Compound, Symmetry, Case, Theory, Result
NiPtAl3, C2/m, -, DFT (r2SCAN), net spin moment 0.00 μB per atom
Ca2 Fe2 O5, "Pmn2_1, No. 31", -, r²SCAN+U, net spin moment 0.00 μB per atom
Cs3NiAlO5, Cmcm, -, r²SCAN+U, maximum atomic magnetic moment μ_max 1.93 μB; magnetisation μ0M 0.00 T; energy of the lowest non-ferromagnetic order relative to the ferromagnetic state -6 meV per magnetic atom
K2CoIO6, I4/mmm, -, r²SCAN+rVV10, V/N 12.1 Å3/atom
Ga2 La1 Zn2, "I4/mmm, No. 139", compare: mixture, DFT (PBEsol), PBEsol equilibrium volume 18.92 Å3/atom; PBEsol formation enthalpy ΔHf at 0 K -0.540 eV per atom
L10 FePt, P4/mmm, -, DFT (r2SCAN), "magnetic polarization (J = μ_0M) from r2SCAN 1.49 T; magnetic anisotropy field μ₀H_K calculated self-consistently with r²SCAN 17.1 T; theoretical maximum BH product from self-consistent r2SCAN calculations 442 kJ/m³; κ (magnetic hardness, r2SCAN, self-consistent) 2.40"
Hf3Ni2Os3B2, Cmmm, -, DFT (r2SCAN), net spin moment 0.00 μB per atom
Li3Ge, C2/m, -, DFT (PBE), V/N 15.2 Å3/atom